First-principles data

When ScAg3As2O7N in Cm, no. 8 (far pair) is calculated with DFT-PBEsol, the computed E_LUMO − E_HOMO is 0.024 eV.